When a neutral vacant Te site (site 2 of 2) in rhombohedral Pb8S3SeTe4 [R-3m] (simulation box of 32 atoms) is calculated with HLE16, the calculated energy gap between occupied and unoccupied states is 0.337 eV.
When In3GaAs4 [Amm2] is calculated with DFT (LDA), the calculated energy gap between occupied and unoccupied states is 0.031 eV.
When cubic Sn3PbBa4O12 [Im-3m] is calculated with r2SCANh, the calculated energy gap between occupied and unoccupied states is 1.466 eV.
We ran DD-RSH-CAM on Al on the Mn site in monoclinic CrMnF5 [C2/c] (1 in every 4 substituted) and found that its calculated energy gap between occupied and unoccupied states is 2.279 eV, its net magnetic moment of the simulation cell (spin only) is 28 Bohr magnetons and its largest atomic spin magnetic moment is 4.446 Bohr magnetons.
When Nb on the Ag site (5-fold site) in tetragonal Ag6SiSO8 [I41/amd] (1 in every 12 substituted) is calculated with DFT (PBEsol), the calculated energy gap between occupied and unoccupied states is 0.000 eV.
When Y on the Ru site in trigonal Ru2SrO6 [P-31m] (16.7% Y doping) is calculated with DFT (LDA) (remark: doubtful: the moment doesn't fit the electron count, so bands are partly filled on this k-mesh), the calculated energy gap between occupied and unoccupied states is 0.000 eV.
We ran HISS+SOC on In5As2Sb3 [Cm] and found that its calculated energy gap between occupied and unoccupied states is 0.192 eV.
We ran hybrid DFT (HSE06) on a neutral vacant Nb site in monoclinic RuNb2Si2 [C2/m] (simulation box of 30 atoms) and found that its calculated energy gap between occupied and unoccupied states is 0.000 eV.
We ran DFT (LDA) on As on the Ge site (site 1 of 8) in trigonal SnGe8Si3 [P3m1] (1 in every 32 substituted) and found that its calculated energy gap between occupied and unoccupied states is 0.000 eV.
We ran vdW-DF3-opt1 on Sb on the Sn site (site 1 of 2) in orthorhombic SnSiGe2 [Pmc21] (1 in every 8 substituted) and found that its calculated energy gap between occupied and unoccupied states is 0.000 eV.
When a neutral P antisite on the In site (next to 1 N) in orthorhombic In4NP3 [Pmm2] (simulation box of 32 atoms) is calculated with DFT (PBEsol), the calculated energy gap between occupied and unoccupied states is 0.000 eV.
When Sb on the In site in CuAu-ordered InCuS2 (6.25% Sb doping) is calculated with DFT (PBEsol), the calculated energy gap between occupied and unoccupied states is 0.176 eV.
When a neutral vacant Te site (site 2 of 7) in rhombohedral Zn3Hg3CdTe7 [R3m] (simulation box of 42 atoms) is calculated with DFT (PBEsol), the calculated energy gap between occupied and unoccupied states is 0.097 eV.
When a neutral native Bi interstitial in trigonal NaGeBiTe3 [P3m1] (simulation box of 24 atoms) is calculated with DFT (PBEsol) (remark: doubtful: the moment doesn't fit the electron count, so bands are partly filled on this k-mesh), the calculated energy gap between occupied and unoccupied states is 0.000 eV.
When Sb on the Se site in monoclinic ZnSnSeTe [Cm] (1 in every 9 substituted) is calculated with r2SCAN+rVV10, the calculated energy gap between occupied and unoccupied states is 0.000 eV.
We ran DFT (r2SCAN) on S substituting for N in BZrN2Cl [I-4m2] (1 in 10) and found that its calculated energy gap between occupied and unoccupied states is 0.000 eV.